Simulation summary

Task: estimate the DFT-r2SCAN result for Ag2 Br1 [Cmcm].
Answer: reflectance difference between polarizations at 633 nm 35 points